Computed values

2H-AuAlO$_{2}$(10$\bar{1}$0) surface, 5.1 Å film | MACE-MPA-0 (machine-learned potential) | surface energy: 0.79 J/m²
rock-salt YAs (Fm-3m), (001) surface, 5.7 Å film | SevenNet-l3i5 (machine-learned potential) | surface energy: 0.64 J/m²
MgIn$_{2}$N$_{2}$(11$\bar{2}$0) surface (No. 166), 10.0 Å film | DFT (PBE) | surface energy: 1.05 J/m²
NiAs-type chromium antimonide(10$\bar{1}$0) surface, 10.3 Å film | PET-OMat-S (machine-learned potential) | surface energy: 0.89 J/m²
Sn$_{2}$Si$_{3}$C$_{2}$Ge$_{3}$(010) surface (No. 8), 7.5 Å film | DFT (r2SCAN) (remark: doubtful: it includes the strain energy of another functional's geometry) | surface energy: 0.95 J/m²
YSc2InN4 (C2/m), (010) surface, 4.9 Å film | DFT (PBEsol) | surface energy: 2.56 J/m²
SnMgO$_{2}$(100) surface (No. 129), 7.8 Å film | MACE-MPA-0+D3(BJ) (machine-learned potential) | surface energy: 1.14 J/m²
NbC (niobium carbide) (No. 216), (110) face, 3.4 Å film | revPBE (remark: doubtful: it includes the strain energy of another functional's geometry) | surface energy: 1.93 J/m² [lab value: NbC (Fm-3m): mean surface energy 2.35 J/m²]
AlGaN$_{2}$(11$\bar{2}$0) surface (No. 156), 6.3 Å film | DFT (PBEsol) | surface energy: 2.11 J/m²
VNbC$_{2}$(11$\bar{2}$0) surface (No. 187), 6.1 Å film | PET-OMat-S (machine-learned potential) | surface energy: 2.73 J/m²
L10 MnGa(110) surface (No. 123), 9.4 Å film | PW91 (remark: doubtful: it includes the strain energy of another functional's geometry) | surface energy: 1.27 J/m²
In$_{3}$P$_{2}$As(11$\bar{2}$0) surface (No. 156), 8.4 Å film | DFT (PBE) (remark: doubtful: it includes the strain energy of another functional's geometry) | surface energy: 0.51 J/m²
Heusler FeCo$_{2}$Ge(110) surface (No. 225), 8.0 Å film | DFT (PBEsol) | surface energy: 1.89 J/m²
PtAl (P4/mmm), (110) surface, 13.7 Å film | AM05 (remark: doubtful: it includes the strain energy of another functional's geometry) | surface energy: 1.08 J/m²
CaBe2Ge2 (P4/nmm), (100) surface, 6.0 Å film | r²SCAN+D3(BJ) (remark: doubtful: it includes the strain energy of another functional's geometry) | surface energy: 1.24 J/m²
fcc rhodium(311) surface, 8.0 Å film | DFT (PBEsol) | surface energy: 2.86 J/m²
Y$_{2}$Sc$_{2}$InN$_{5}$(100) surface (No. 12), 14.3 Å film | DFT-LDA (remark: doubtful: it includes the strain energy of another functional's geometry) | surface energy: 3.22 J/m²
wurtzite indium phosphide(10$\bar{1}$0) surface (No. 186), 10.8 Å film | Vashishta (force field) | surface energy: 0.50 J/m² [lab value: InP (F-43m): surface energy 0.86 J/m² (single crystal, (110) face, indentation bend fracture)]
LaFe$_{2}$Ge$_{2}$(100) surface (No. 139), 10.2 Å film | MACE-MPA-0 (machine-learned potential) | surface energy: 1.32 J/m²
β-silicon nitride(0001) surface, 7.3 Å film | PBE+D3(BJ) (remark: doubtful: it includes the strain energy of another functional's geometry) | surface energy: 3.03 J/m² [lab value: Si3N4 (phase not stated): mean surface energy 1.8 J/m² (powder, clean, not oxidised)]
matlockite-type SrFCl(100) surface (No. 129), 10.4 Å film | vdW-DF2 (remark: doubtful: it includes the strain energy of another functional's geometry) | surface energy: 0.67 J/m²
EuAl$_{2}$Si$_{2}$(11$\bar{2}$0) surface (No. 164), 8.4 Å film | PET-OMat-S (machine-learned potential) | surface energy: 0.91 J/m²
ZrS$_{2}$ (zirconium disulfide) (No. 29), (100) face, 12.8 Å film | r²SCAN+rVV10 (remark: doubtful: it includes the strain energy of another functional's geometry) | surface energy: 1.20 J/m²
fcc copper(111) surface, 10.3 Å film | PBE+D3 (remark: doubtful: it includes the strain energy of another functional's geometry) | surface energy: 2.18 J/m² [lab value: Cu (Fm-3m): mean surface energy 1.6 J/m² (solid just below melting point, approximate)]